Computed values

Li2ClF (space group P4/mmm) by PET-OMAD-S (machine-learned potential) (remark: doubtful: the cell and its end members may not have kept one structure) -> mixing energy relative to LiCl and LiF in the Fm-3m structure 170.6 meV/atom